DFT results

* monoclinic Sr2CuI6 (C2/m): PBEsol+SOC calculated band gap 0.00 eV